When Ag<sub>2</sub>ZnAl (P2/m) is calculated with r²SCAN, the interband ε<sub>2</sub> at 0.5 eV is 40, the interband ε<sub>2</sub> at 0.75 eV is 35, the interband ε<sub>2</sub> at 1 eV is 32, the interband ε<sub>2</sub> at 1.25 eV is 29, the interband ε<sub>2</sub> at 1.5 eV is 26 and the interband ε<sub>2</sub> at 2 eV is 20.

When V<sub>2</sub>RhPd (P4/mmm) is calculated with r²SCAN, the interband ε<sub>2</sub> at 0.5 eV is 51, the interband ε<sub>2</sub> at 0.75 eV is 43, the interband ε<sub>2</sub> at 1 eV is 36, the interband ε<sub>2</sub> at 1.25 eV is 38, the interband ε<sub>2</sub> at 1.5 eV is 41 and the interband ε<sub>2</sub> at 2 eV is 33.

When SrAu<sub>4</sub> (C2/m) is calculated with r²SCAN, the interband ε<sub>2</sub> at 0.5 eV is 27, the interband ε<sub>2</sub> at 0.75 eV is 37, the interband ε<sub>2</sub> at 1 eV is 19, the interband ε<sub>2</sub> at 1.25 eV is 14, the interband ε<sub>2</sub> at 1.5 eV is 19 and the interband ε<sub>2</sub> at 2 eV is 11.

When La2NiGe3 (Pmm2) is calculated with r²SCAN, the interband ε<sub>2</sub> at 3 eV is 13 and the interband ε<sub>2</sub> at 5 eV is 8.9.

We ran r²SCAN on YScB12 (P4/mmm) and found that its interband ε<sub>2</sub> at 0.5 eV is 20, its interband ε<sub>2</sub> at 0.75 eV is 6.5, its interband ε<sub>2</sub> at 1 eV is 3.6, its interband ε<sub>2</sub> at 1.25 eV is 4.0, its interband ε<sub>2</sub> at 1.5 eV is 3.4 and its interband ε<sub>2</sub> at 2 eV is 1.9.

We ran r²SCAN on TiCo<sub>6</sub>Al (P4/mmm) and found that its interband ε<sub>2</sub> at 0.5 eV is 50, its interband ε<sub>2</sub> at 0.75 eV is 53, its interband ε<sub>2</sub> at 1 eV is 55, its interband ε<sub>2</sub> at 1.25 eV is 43, its interband ε<sub>2</sub> at 1.5 eV is 38 and its interband ε<sub>2</sub> at 2 eV is 29.

When Hf6RuBi2 (P-62m) is calculated with r²SCAN, the interband ε<sub>2</sub> at 3 eV is 14 and the interband ε<sub>2</sub> at 5 eV is 12.

When CoRh<sub>2</sub>Zn (Fm-3m) is calculated with r²SCAN, the interband ε<sub>2</sub> at 0.5 eV is 14, the interband ε<sub>2</sub> at 0.75 eV is 27, the interband ε<sub>2</sub> at 1 eV is 53, the interband ε<sub>2</sub> at 1.25 eV is 50, the interband ε<sub>2</sub> at 1.5 eV is 42 and the interband ε<sub>2</sub> at 2 eV is 28.

We ran r²SCAN on Ti2Ni2Rh2GaAl (P-4m2) and found that its interband ε<sub>2</sub> at 3 eV is 20 and its interband ε<sub>2</sub> at 5 eV is 10.

We ran r²SCAN on Co<sub>2</sub>ZnC (R3m) and found that its interband ε<sub>2</sub> at 3 eV is 12 and its interband ε<sub>2</sub> at 5 eV is 14.

We ran r²SCAN on Zr2O (P312) and found that its interband ε<sub>2</sub> at 3 eV is 13 and its interband ε<sub>2</sub> at 5 eV is 8.0.

We ran r²SCAN on CaLaPd2Pt6B2 (P6/mmm) and found that its interband ε<sub>2</sub> at 0.5 eV is 53, its interband ε<sub>2</sub> at 0.75 eV is 51, its interband ε<sub>2</sub> at 1 eV is 37, its interband ε<sub>2</sub> at 1.25 eV is 39, its interband ε<sub>2</sub> at 1.5 eV is 32 and its interband ε<sub>2</sub> at 2 eV is 22.

We ran r²SCAN+U on Mn<sub>2</sub>Rh<sub>2</sub>O<sub>7</sub> (Fd-3m) and found that its interband ε<sub>2</sub> at 3 eV is 1.3 and its interband ε<sub>2</sub> at 5 eV is 6.8.

We ran r²SCAN on TaNb<sub>2</sub>Rh<sub>5</sub> (Pbam) and found that its interband ε<sub>2</sub> at 0.5 eV is 77, its interband ε<sub>2</sub> at 0.75 eV is 63, its interband ε<sub>2</sub> at 1 eV is 43, its interband ε<sub>2</sub> at 1.25 eV is 42, its interband ε<sub>2</sub> at 1.5 eV is 38 and its interband ε<sub>2</sub> at 2 eV is 30.

When CaMgAg<sub>4</sub> (P6/mmm) is calculated with r²SCAN, the interband ε<sub>2</sub> at 3 eV is 1.6 and the interband ε<sub>2</sub> at 5 eV is 3.4.

When Sr<sub>4</sub>Pd<sub>2</sub>Pt (R-3m) is calculated with r²SCAN, the interband ε<sub>2</sub> at 0.5 eV is 43, the interband ε<sub>2</sub> at 0.75 eV is 43, the interband ε<sub>2</sub> at 1 eV is 23, the interband ε<sub>2</sub> at 1.25 eV is 11, the interband ε<sub>2</sub> at 1.5 eV is 12 and the interband ε<sub>2</sub> at 2 eV is 16.

When La<sub>2</sub>Cu<sub>4</sub>Zn<sub>3</sub>Ga (P-4m2) is calculated with r²SCAN, the interband ε<sub>2</sub> at 0.5 eV is 98, the interband ε<sub>2</sub> at 0.75 eV is 64, the interband ε<sub>2</sub> at 1 eV is 51, the interband ε<sub>2</sub> at 1.25 eV is 38, the interband ε<sub>2</sub> at 1.5 eV is 24 and the interband ε<sub>2</sub> at 2 eV is 14.

When La2ZnSn (P4/mmm) is calculated with r²SCAN, the interband ε<sub>2</sub> at 0.5 eV is 51, the interband ε<sub>2</sub> at 0.75 eV is 36, the interband ε<sub>2</sub> at 1 eV is 40, the interband ε<sub>2</sub> at 1.25 eV is 33, the interband ε<sub>2</sub> at 1.5 eV is 26 and the interband ε<sub>2</sub> at 2 eV is 21.

When Ca<sub>2</sub>Sn<sub>2</sub>Bi<sub>3</sub> (C2/m) is calculated with r²SCAN+rVV10, the interband ε<sub>2</sub> at 3 eV is 21 and the interband ε<sub>2</sub> at 5 eV is 5.8.

When Sr3PtAu (Cmmm) is calculated with r²SCAN, the interband ε<sub>2</sub> at 3 eV is 4.4 and the interband ε<sub>2</sub> at 5 eV is 5.1.

We ran r²SCAN+rVV10 on Bi3Te (Pmm2) and found that its interband ε<sub>2</sub> at 0.5 eV is 96, its interband ε<sub>2</sub> at 0.75 eV is 122, its interband ε<sub>2</sub> at 1 eV is 86, its interband ε<sub>2</sub> at 1.25 eV is 41, its interband ε<sub>2</sub> at 1.5 eV is 21 and its interband ε<sub>2</sub> at 2 eV is 9.6.

When Y<sub>3</sub>Mg<sub>3</sub>PtCuZn (P-6) is calculated with r²SCAN, the interband ε<sub>2</sub> at 0.5 eV is 83, the interband ε<sub>2</sub> at 0.75 eV is 50, the interband ε<sub>2</sub> at 1 eV is 29, the interband ε<sub>2</sub> at 1.25 eV is 24, the interband ε<sub>2</sub> at 1.5 eV is 25 and the interband ε<sub>2</sub> at 2 eV is 16.

When Zn<sub>2</sub>Al<sub>7</sub> (P-31m) is calculated with r²SCAN, the interband ε<sub>2</sub> at 0.5 eV is 67, the interband ε<sub>2</sub> at 0.75 eV is 78, the interband ε<sub>2</sub> at 1 eV is 47, the interband ε<sub>2</sub> at 1.25 eV is 27, the interband ε<sub>2</sub> at 1.5 eV is 25 and the interband ε<sub>2</sub> at 2 eV is 30.

When Y<sub>3</sub>Bi<sub>2</sub>Se (Immm) is calculated with r²SCAN+rVV10, the interband ε<sub>2</sub> at 0.5 eV is 9.4, the interband ε<sub>2</sub> at 0.75 eV is 3.4, the interband ε<sub>2</sub> at 1 eV is 2.2, the interband ε<sub>2</sub> at 1.25 eV is 3.1, the interband ε<sub>2</sub> at 1.5 eV is 4.7 and the interband ε<sub>2</sub> at 2 eV is 8.3.